Q: What does vdW-DF give for ordered Hf₀.₅Zr₀.₅O₂ (space group P4̄m2) (at 9 gigapascals)?
A: The V/N is 11.3 Å³ per atom.

Task: estimate the DFT-LDA result for B₂NP (space group P3̄m1).
Answer: V/N 10.5 Å³ per atom

Task: estimate the MACE-MPA-0 (machine-learned potential) result for In₂CdGeO₆ (space group P6̄m2).
Answer: bulk modulus B 81 GPa

Task: estimate the GGA-PBEsol result for HfSnSi₂O₈ (space group Pmmm).
Answer: ρ 6.627 g/cm3, average nearest-neighbour interatomic distance 1.844 Å, a 2.953 Å, cell length b 6.305 Å, unit-cell parameter c 6.478 Å and mean distance between the hafnium site and the 6 closest atoms 2.050 Å

Task: estimate the GGA-PBE result for HfTi3O8 (space group Cm) (at 10 GPa).
Answer: maximum distance from Hf to its first-shell neighbors 2.371 Å and volume change -6.183 %

Q: What does GGA-PBE give for SnPb₄Se₅ (space group I4/mmm) (ε_[001] = +0.8%, uniaxial)?
A: The a is 4.373 Å, the unit-cell parameter c is 31.19 Å, the ρ is 7.473 g/cm3, the average nearest-neighbour interatomic distance is 3.082 Å, the min. Se–1NN distance is 3.058 Å and the maximum distance from Se to its first-shell neighbors is 3.171 Å.

Task: estimate the PET-OMat-S (machine-learned potential) result for CdLaLiAs₂ (space group Pmmm) (fixed LiLaCdP₂ cell).
Answer: lowest zone-center optical phonon frequency (negative if imaginary) 39.32 cm-1

Q: What does r²SCAN give for HfTiCN (space group Pm) (ε_[001] = +0.8%, uniaxial)?
A: The maximum distance from Hf to its first-shell neighbors is 2.292 Å and the mean transverse strain ε_trans is -0.151 %.

Task: estimate the GGA-PBEsol result for a 2D form of MgSnO₂ (isotropic in-plane strain of +2%).
Answer: ionization potential 5.17 eV

Task: estimate the GGA-PBE result for Pb₆S₃SeTe₂ (space group C2/m) ((100)-plane biaxial strain: -0.5%) (remark: doubtful).
Answer: CBM effective mass 0.15 mₑ

Q: What does GFN1-xTB (tight binding) give for Ti₅C₂N₃ (space group C2/m) ((001)-plane biaxial strain: +1.5%)?
A: The strain energy is 6.005 meV per atom and the average in-plane stress (tensile positive) is 6.336 GPa.

Task: estimate the GGA-PBEsol result for TiNbSi4 (space group F222) (-1.5% uniaxial strain along [001]) (remark: doubtful).
Answer: strain energy 4.476 meV per atom

Q: What does DFT-LDA give for MgBaGe (space group P4/nmm) (remark: doubtful: it includes the strain energy of another functional's geometry)?
A: The formation enthalpy is -0.57 eV atom⁻¹.

Q: What does PET-MAD-S 1.6+D3(BJ) (machine-learned potential) give for ordered Sc₀.₈Ga₀.₂N (space group I4/mmm)?
A: The lowest zone-center optical phonon frequency (negative if imaginary) is 38.58 cm-1.

Q: What does SevenNet-0 (machine-learned potential) give for NbBiK₂O₆ (space group P4/mmm)?
A: The bulk modulus B is 109 GPa.

Q: What does LAK give for ordered In₀.₆Al₀.₄Sb (space group I4̄m2)?
A: The V/N is 34.6 Å³ per atom.